According to PBEsol ΔSCF on r²SCAN+rVV10 geometries, an S atom (in F3S; bonded to 3 F, and to 2 Ru of the surface) of reacted SF4 (split into F3S (on Ru) and F (on Ru)) on Ru(0001) (clean surface) (coverage 0.99 per nm²) (remark: not checked against measurements; other products may be lower) has a core-level S 2p3/2 binding-energy shift (relative to S bonded to 4 F in gaseous SF4, after adding the adsorbate-free surface's work function) of -5.93 eV.